Simulation summary

crystal, symmetry, case, functional, result
Sc₄RhAg₃, "P4/mmm, no. 123", -, HSE, K0 95 GPa
CsNbS₂, "P6̄m2, no. 187", -, MS2, formation energy per atom -1.20 eV per atom
Co₃Ge, "Cmcm, no. 63", spin-unpolarized, mBEEF, theoretical bandgap energy 0.00 eV
Au₄CuAg₄, "I4̄2m, no. 121", -, HSEsol, average volume per atom 17.5 Å³/atom